First-principles data

r2SCAN+rVV10 gives Rb2NpPu2Se6 (rubidium neptunium plutonium selenide) (No. 12) an electron mass parallel to the b-axis of 4.0 m_0 and a me*[100] of 4.6 m_0.
r2SCAN+rVV10 gives Pr4N2Te3 (No. 62) a me*[100] of 0.78 m_0, an electron mass parallel to the b-axis of 0.92 m_0 and a c-axis electron effective mass of 1.0 m_0.
r2SCAN+U+rVV10 gives PbMnInBr5 (lead manganese indium bromide) (No. 15) an electron mass parallel to the b-axis of 0.69 m_0, an electron effective mass at 5° from [101] of 0.79 m_0 and an electron effective mass along [10−1] of 1.9 m_0.
r2SCAN+rVV10 predicts that C17H17ClN2O2 (No. 7) has an electron mass parallel to the b-axis of 18 m_0 and a c-axis electron effective mass of 26 m_0.
DFT-r2SCAN gives MgS (magnesium sulfide) (No. 160) an in-plane electron effective mass m*ab of 0.29 m_0 and a c-axis electron effective mass of 0.30 m_0.
r2SCAN+rVV10 predicts that C11H8Cl2N2OS (P-1) has a me* at 10° from the (100) plane normal of 4.0 m_0, an electron effective mass at 14° from [011] of 14 m_0 and an electron effective mass at 15° from [01−1] of 20 m_0.
r2SCAN+U gives CdNi4O8 (cadmium nickel oxide) (No. 166) an in-plane electron effective mass m*ab of 1.1 m_0 and a c-axis electron effective mass of 2.3 m_0.
r2SCAN+rVV10 gives IrSCl (No. 156) an in-plane electron effective mass m*ab of 1.6 m_0 and a c-axis electron effective mass of 1.2 m_0.